Computed values

With r²SCAN, we obtain for the (111) face of orthorhombic Li2SrMg10 (Fmmm) a surface energy per unit area of 0.7 J/m².
With r2SCAN+rVV10, we obtain for the (211) face of cubic Ni2TaGa (Fm-3m) (without spin polarization) a surface energy per unit area of 2.6 J/m².